| Compound | Symmetry | Method | Mean atomic volume [Å³/atom] |
|---|---|---|---|
| Mg2ZnO3 | P-3m1 | r2SCAN | 9.4 |